First-principles data

W2OsN (P63/mmc), (0001) surface
functional: DFT (r2SCAN)
vacuum work function: 5.77 eV

YMnC2 (Cmcm, No. 63), (130) face
functional: DFT (r2SCAN)
vacuum work function: 3.46 eV